compound  symmetry  functional  lowest optical-branch frequency at the BZ center (negative for an imaginary mode) [cm⁻¹]
CaCu2Zn2  I4/mmm  PBEsol  34.28
YAg2Al2  P4/nmm  PET-OMAD-S (machine-learned potential)  66.38
La2YRhPd2Sn3  Amm2  MACE-MPA-0 (machine-learned potential)  77.08
RuPdO4  Cmmm  SevenNet-0 (machine-learned potential)  87.39
Hf6In5Sb  Cmmm  PET-OMat-S (machine-learned potential)  64.55
Ni2CuAl4  Amm2  PET-OMat-S (machine-learned potential)  73.80
Co4Ni  Immm  PBEsol  122.6
Sr2P  Fd-3m  MACE-MPA-0 (machine-learned potential)  55.34